{"formula": "Cd5Hg2S6Se", "sg": "Imm2", "case": "neutral Cd-on-Hg antisite (Cd_Hg) (next to 4 S), 28-atom supercell", "xc": "OFR2", "calculated widest gap in the density of states around E_F [eV]": 0.511, "calculated highest occupied to lowest unoccupied eigenvalue gap [eV]": 0.511}
{"formula": "AsCaHZn", "sg": "R-3m", "xc": "HSE06", "calculated widest gap in the density of states around E_F [eV]": 1.483, "calculated highest occupied to lowest unoccupied eigenvalue gap [eV]": 1.483}
{"formula": "perovskite barium metastannate", "case": "Si incorporated on the Sn sublattice (Si_Sn), Si doping level: 12.5%", "xc": "HSE06", "calculated widest gap in the density of states around E_F [eV]": 2.387, "calculated highest occupied to lowest unoccupied eigenvalue gap [eV]": 2.387, "experiment": "undoped BaSnO3 (perovskite, Pm-3m): band gap = 3.1 eV"}
{"formula": "Mo3S6Se2W", "sg": "Imm2", "xc": "HSEsol", "calculated widest gap in the density of states around E_F [eV]": 1.104, "calculated highest occupied to lowest unoccupied eigenvalue gap [eV]": 1.104}